First-principles data

CdZnNb$_{2}$O$_{7}$ (space group C2, #5) / HSE06@PBE / computed band gap 5.03 eV
ReTcB$_{4}$ (space group C2/m, #12), under biaxial strain of -0.75% in the (001) plane / MACE-MPA-0 (machine-learned potential) / energy relative to the unstrained cell 2.159 meV/atom / mean in-plane stress, positive in tension -5.212 GPa